{"formula": "Cu2O3Si", "sg": "P-42m, No. 111", "xc": "r2SCAN", "electronic dielectric permittivity εel (r2SCAN meta-GGA)": 2.31}
{"formula": "BaSr2La2YTe6", "sg": "R-3m", "xc": "r2SCAN+rVV10", "magnetic moment per atom [Bohr magnetons per atom]": 0.00}
{"formula": "rubidium niobium molybdenum oxide Rb4Nb4Mo3O14", "sg": "P-6, No. 174", "xc": "r2SCAN", "mass density [g cm⁻³]": 5.67, "energy relative to competing phases [meV per atom]": 30, "cohesive energy [eV per atom]": 5.80}
{"formula": "lead titanium technetium oxide Pb12Ti11TcO36", "sg": "P4mm, No. 99", "xc": "r2SCAN", "magnetic moment per atom [Bohr magnetons per atom]": 0.00}
{"formula": "niobium nitride Nb2N3", "sg": "Fddd, No. 70", "case": "(013) surface", "xc": "r2SCAN", "WF [eV]": 3.93}
{"formula": "Rh2AlGe", "sg": "P4/mmm", "case": "(102) surface", "xc": "r2SCAN", "WF [eV]": 4.86}
{"formula": "CN2Ta6(10-11) surface", "sg": "P-31m, No. 162", "xc": "r2SCAN", "surface energy per unit area [J m-2]": 3.01}
{"formula": "V3Mn4Al intermetallic", "sg": "Pmmm, No. 47", "xc": "r2SCAN", "shear modulus G [GPa]": 84, "Young's modulus [GPa]": 196}
{"formula": "Cl2HfI2", "sg": "P2/c, No. 13", "case": "point defect S_Cl", "xc": "the study of a defect (r2SCAN+rVV10, against HSE06's band edges)", "energy of formation of the defect with the Fermi energy at the gap centre, in the growth limit that favours it [eV]": 1.54}
{"formula": "potassium tantalum molybdenum oxide KTaMoO6", "sg": "P2, No. 3", "xc": "HSE06", "formation energy per atom [eV per atom]": -2.38}
{"formula": "CdInLiS4Zn(001) surface", "sg": "P2/m, No. 10", "xc": "r2SCAN+rVV10", "semilocal IP [eV]": 6.80, "electron affinity (semilocal DFT) [eV]": 4.84}
{"formula": "manganese iron germanide Mn6Fe16Ge7", "sg": "Fm-3m, No. 225", "xc": "r2SCAN", "bulk modulus [GPa]": 115}
{"formula": "lead hafnium oxide PbHfO3", "sg": "R3c, No. 161", "case": "(01-12) surface, alt. termination", "xc": "r2SCAN", "surface energy per unit area [J m-2]": 1.15}
{"formula": "BeC3CaSi2", "sg": "P63/mmc, No. 194", "xc": "DD-r2SCANH", "calculated band-gap energy [eV]": 1.29}
{"formula": "Pb3HgRu4O14", "sg": "Pmna", "xc": "r2SCAN", "mass density [g cm⁻³]": 8.76, "energy relative to competing phases [meV per atom]": -10, "cohesive energy [eV per atom]": 4.50, "electronic density of states at the Fermi level N(EF) [per eV per atom]": 0.30}
{"formula": "Pt2BP7F24", "sg": "R3m", "case": "(11-20) surface", "xc": "r2SCAN+rVV10", "surface energy per unit area [J m-2]": 0.09}